We ran PBEsol+D3 on S (space group C2/c) and found that its harmonic average of the effective mass of holes over crystal directions is 0.370 m₀.

When Y₂Ga₄ScAlN₈ (space group #38) is calculated with PBEsol, the harmonic average of the effective mass of holes over crystal directions is 2.099 m₀, the median optical transition energy is 5.788 eV and the alloy formation enthalpy from the Pmm2 parent compounds YGa₂AlN₄ and YGa₂ScN₄ is 4.978 meV/atom.

We ran PBEsol+D3 on CsClF₂ (space group #12) (remark: doubtful) and found that its harmonic average of the effective mass of holes over crystal directions is 6.162 m₀.

When K₅Rb₃Th₂Se₈ (space group #1) is calculated with PBEsol (remark: doubtful), the harmonic average of the effective mass of holes over crystal directions is 1.342 m₀.

When Pb5SSe2Te2 (space group Immm) is calculated with r2SCAN (remark: doubtful), the harmonic average of the effective mass of holes over crystal directions is 0.131 m₀.

When ZnAlAsSe (space group #160) is calculated with r2SCAN, the harmonic average of the effective mass of holes over crystal directions is 0.283 m₀.

We ran rVV10 on a 2D slab of ScBi₂SbSe₆ (space group #8) (2 layers thick) and found that its harmonic average of the effective mass of holes over crystal directions is 1.140 m₀.

We ran PBEsol on Li₂BaCaP₂ (space group #164) and found that its harmonic average of the effective mass of holes over crystal directions is 0.222 m₀, its shear modulus (VRH average) is 35.57 GPa, its E_Hill is 85.61 GPa, its elastic stiffness c11 is 103.0 GPa and its elastic stiffness c12 is 21.40 GPa.

When a sheet of PdP2S6 (space group C2) (3 layers) is calculated with LDA, the harmonic average of the effective mass of holes over crystal directions is 0.673 m₀.

When a 2D slab of 2H-SnS₂ (3 layers thick) is calculated with PBEsol+D3, the harmonic average of the effective mass of holes over crystal directions is 1.142 m₀.

We ran r2SCAN on Mg₃BN₃ (space group #123) (remark: doubtful) and found that its harmonic average of the effective mass of holes over crystal directions is 1.045 m₀.

When a 2D slab of WSTe (space group #6) (layer count 1) is calculated with mTASK, the harmonic average of the effective mass of holes over crystal directions is 0.377 m₀.